First-principles data

SOGGA predicts that monoclinic SnPb3F4Br4 (Cm) (remark: doubtful: it includes the strain energy of another functional's geometry) has a ΔE_mix vs. P21/m SnFBr and P21/m PbFBr of -1.690 meV/atom.